At the r2SCAN level, the (100) surface plane of tetragonal In2AlSb3 (I-4m2, tetragonal) (6.9-Å-thick slab) shows a surface formation energy of 0.53 J/m2.

At the PBE level, the (100) surface of Sr2LaTaAs4 (C2/m) (14.3 Å film) shows a surface formation energy of 1.07 J/m2.

According to PBE, the (100) surface plane of tetragonal ZrFePdSi2 (I-4m2, tetragonal) (5.8-Å-thick slab) (remark: doubtful) has a surface formation energy of 2.09 J/m2.

According to PBEsol, the (110) surface of rock-salt NaCl (Fm-3m) (15.8 Å film) has a surface formation energy of 0.35 J/m2. In experiments on NaCl (Fm-3m), the surface energy is 0.3 J/m² (experimental).

According to PBE, the (110) surface plane of tetragonal WMo (P4/mmm, tetragonal) (9.0-Å-thick slab) has a surface formation energy of 3.04 J/m2.

At the PBEsol level, the (110) surface plane of rocksalt CdO (11.7-Å-thick slab) shows a surface formation energy of 1.37 J/m2. Experiment gives CdO (Fm-3m) a mean surface energy of 0.5 J/m² (rough surface enthalpy from heat of dissolution of powder, heat of solution calorimetry).

At the PBEsol level, the (001) surface plane of tetragonal MgZnO2 (I4_1/amd, tetragonal) (4.3-Å-thick slab) shows a surface formation energy of 0.85 J/m2.

According to MEAM (force field), the (100) surface plane of monoclinic CrFe4 (C2/m, monoclinic) (17.2-Å-thick slab) has a surface formation energy of 2.43 J/m2.